[PBEsol] Si diffusion along the Rh(111)/Ti-terminated TiN(111) coincidence interface, domain-matched at 16:13 surface unit cells, 13.9° twist, TiN carrying strains of -0.4% and -0.4% (remark: the same calculation in r2SCAN missed its lab check; an idealized interface): Em(Si_Rh–V_Rh) along [1̄01] = 1.63 eV, Em(Si_Rh–V_Rh) along [12̄1] = 1.63 eV